[r²SCAN+rVV10] CsNdTe2 [R-3m]: B_0 = 29 GPa
[r2SCAN] BaN8OSi6 [Imm2]: energy of the self-trapped hole level above the valence band maximum = 1.42 eV, E_ST (hole) = 0.46 eV